CsFeInF6 (C2) was studied in r2SCAN+U, where its magnetic polarization J equals 0.26 T.
Within r2SCAN+U, FeThF6 (I4/mmm) is found to have a magnetic polarization J of 0.29 T.
La8Ru2Zn (C2/m) was studied in r2SCAN meta-GGA, where its magnetic polarization J equals 0.051 T and its spin polarization at the Fermi level equals -14 %.
Rb2U3S6 (C2/m) was studied in r2SCAN+rVV10, where its magnetic polarization J equals 0.28 T and its spin polarization at the Fermi level equals 100 %.
TiBe3 (R-3m) was studied in r2SCAN meta-GGA, where its magnetic polarization J equals 0.27 T and its spin polarization at the Fermi level equals 19 %.
TiCo2Rh (P4/mmm) was studied in r2SCAN meta-GGA, where its magnetic polarization J equals 0.64 T and its spin polarization at the Fermi level equals -82 %.
Within r2SCAN meta-GGA, YbAgGe (P-62m) is found to have a magnetic polarization J of 0.079 T and a spin polarization at the Fermi level of -71 %.
Within r2SCAN+U, Gd2Cu(SO4)2(TeO3)2 (P-1) is found to have a magnetic polarization J of 0.61 T.
K2TlCu2Cl6 (C2/m) was studied in r2SCAN+U+rVV10, where its magnetic polarization J equals 0.037 T and its spin polarization at the Fermi level equals -100 %.
Within r2SCAN+rVV10, LiPuZrSe4 (Imma) is found to have a magnetic polarization J of 0.31 T and a spin polarization at the Fermi level of 88 %.
Within r2SCAN meta-GGA, Cs3LiCd2F9 (P-3m1) is found to have a magnetic polarization J of 0.046 T and a spin polarization at the Fermi level of -100 %.
Within r2SCAN meta-GGA, Fe2NiRh (I4/mmm) is found to have a magnetic polarization J of 1.84 T and a spin polarization at the Fermi level of -70 %.
Cs3LaF7 (Cm) was studied in r2SCAN meta-GGA, where its magnetic polarization J equals 0.042 T.
Within r2SCAN meta-GGA, FeCo5 (P-3m1) is found to have a magnetic polarization J of 2.17 T and a spin polarization at the Fermi level of -65 %.
Within r2SCAN meta-GGA, Y2MgSn2 (Immm) is found to have a magnetic polarization J of 0.11 T and a spin polarization at the Fermi level of -28 %.
Within r2SCAN+U+rVV10, VCl2F2 (P2/c) is found to have a magnetic polarization J of 0.12 T.
Ca2CuF6 (Cmce) was studied in r2SCAN meta-GGA, where its magnetic polarization J equals 0.10 T.
CeYH2I4 (P-6m2) was studied in r2SCAN+rVV10, where its magnetic polarization J equals 0.052 T.
Within r2SCAN meta-GGA, La3Ni6Rh2Pt (R-3m) is found to have a magnetic polarization J of 0.14 T and a spin polarization at the Fermi level of -43 %.
Ba2InF8 (C2/m) was studied in r2SCAN meta-GGA, where its magnetic polarization J equals 0.070 T.
Within r2SCAN+rVV10, Ag3Sn3Se8 (R-3m) is found to have a magnetic polarization J of 0.023 T and a spin polarization at the Fermi level of -29 %.
Within r2SCAN meta-GGA, Tl2AlCr2Se6 (C2/m) is found to have a magnetic polarization J of 0.24 T and a spin polarization at the Fermi level of 56 %.
Within r2SCAN meta-GGA, CeIr2 (Fd-3m) is found to have a magnetic polarization J of 0.085 T and a spin polarization at the Fermi level of 4 %.
Within r2SCAN meta-GGA, ZrCo5Zn7 (Imm2) is found to have a magnetic polarization J of 0.53 T and a spin polarization at the Fermi level of -20 %.
NbWMoCr (F-43m) was studied in r2SCAN meta-GGA, where its magnetic polarization J equals 0.014 T and its spin polarization at the Fermi level equals 2 %.
Rb2NaNiCl6 (P-3m1) was studied in r2SCAN+U+rVV10, where its magnetic polarization J equals 0.045 T and its spin polarization at the Fermi level equals 100 %.
Within r2SCAN+U, ThPaV2O8 (I-4) is found to have a magnetic polarization J of 0.23 T.
Within r2SCAN meta-GGA, V6CrPt (Amm2) is found to have a magnetic polarization J of 0.027 T and a spin polarization at the Fermi level of 18 %.
Within r2SCAN+rVV10, CaLa2SnO (P4/mmm) is found to have a magnetic polarization J of 0.057 T and a spin polarization at the Fermi level of 17 %.
Sc12Co6Sn (Im-3) was studied in r2SCAN meta-GGA, where its magnetic polarization J equals 0.015 T and its spin polarization at the Fermi level equals 15 %.
Eu2BiH (P4/nmm) was studied in r2SCAN+rVV10, where its magnetic polarization J equals 1.60 T and its spin polarization at the Fermi level equals 100 %.
Within r2SCAN meta-GGA, CuPdP2O7 (C2/c) is found to have a magnetic polarization J of 0.087 T.